{"formula": "A15 V3Co", "xc": "vdW-DF3-opt2", "density of states within about 0.4 eV of the Fermi level [states/eV per atom]": 1.052}
{"formula": "La3PdGe3", "sg": "Imm2", "xc": "DFT-r2SCAN", "density of states within about 0.2 eV of the Fermi level [states/eV per atom]": 0.733}
{"formula": "Ni12CrGe5", "sg": "C2/m, monoclinic", "case": "pair in the close arrangement", "xc": "DFT-r2SCAN", "density of states within about 0.4 eV of the Fermi level [states/eV per atom]": 0.650, "spin polarisation near the Fermi level [%]": 11.08, "net spin moment of the cell [μB]": 8.483, "largest spin moment on one atom [μB]": 2.982, "interaction energy of the pair (negative for attraction) [eV]": -0.031}
{"formula": "ordered In0.2Ga0.8As0.4Sb0.6", "sg": "I-4m2, tetragonal", "case": "(100) surface, 6.4 Å slab", "xc": "DFT-r2SCAN", "ionization energy [eV]": 4.7}